Calculated properties

r2SCAN-L gives neutral O at an interstitial site in intermetallic CaPtZnAl₂ (#107) (25 atoms per supercell) a density of states within about 0.4 eV of the Fermi level of 0.430 states/eV per atom.